Simulation summary

| crystal | symmetry | theory | result |
|---|---|---|---|
| TaLi₃Se₄ | #215 | DFT-PBEsol | elastic constant C44 2.81 GPa; Poisson's ratio (Hill average) 0.270; longitudinal speed of sound in a polycrystal 2.198 km/s; transverse speed of sound in a polycrystal 1.234 km/s; elastic Debye temperature 131.7 K |
| Mg2AuCu | P4/mmm | PET-OMAD-S (machine-learned potential) | elastic constant C44 62.33 GPa; Poisson's ratio (Hill average) 0.324; longitudinal speed of sound in a polycrystal 3.919 km/s; transverse speed of sound in a polycrystal 1.999 km/s; elastic Debye temperature 263.3 K |
| Cu₂MgSrAs₂ | #164 | DFT-r2SCAN | elastic constant C44 29.24 GPa; Poisson's ratio (Hill average) 0.276; longitudinal speed of sound in a polycrystal 4.630 km/s; transverse speed of sound in a polycrystal 2.574 km/s; elastic Debye temperature 319.3 K |
| RhNbSb | #216 | DFT-r2SCAN | elastic constant C44 36.63 GPa; Poisson's ratio (Hill average) 0.399; longitudinal speed of sound in a polycrystal 4.916 km/s; transverse speed of sound in a polycrystal 2.017 km/s; elastic Debye temperature 251.7 K |
| Cu₄SiP | #166 | PET-OMat-S (machine-learned potential) | elastic constant C44 42.85 GPa; Poisson's ratio (Hill average) 0.339; longitudinal speed of sound in a polycrystal 5.209 km/s; transverse speed of sound in a polycrystal 2.569 km/s; elastic Debye temperature 357.2 K |
| GaMn₂B₆ | #166 | PET-OMat-S (machine-learned potential) | elastic constant C44 44.66 GPa; Poisson's ratio (Hill average) 0.307; longitudinal speed of sound in a polycrystal 7.613 km/s; transverse speed of sound in a polycrystal 4.020 km/s; elastic Debye temperature 658.0 K |
| ordered Ga₀.₆In₀.₄As₀.₈Sb₀.₂ | #160 | PET-OMat-S+D3(BJ) (machine-learned potential) | elastic constant C44 25.36 GPa; Poisson's ratio (Hill average) 0.287; Vickers hardness (empirical estimate) 4.068 GPa; longitudinal speed of sound in a polycrystal 4.080 km/s; transverse speed of sound in a polycrystal 2.229 km/s; elastic Debye temperature 248.7 K |
| ZnBaPH | #156 | MACE-MPA-0+D3(BJ) (machine-learned potential) | elastic constant C44 45.32 GPa; Poisson's ratio (Hill average) 0.242; longitudinal speed of sound in a polycrystal 4.557 km/s; transverse speed of sound in a polycrystal 2.659 km/s; elastic Debye temperature 328.5 K |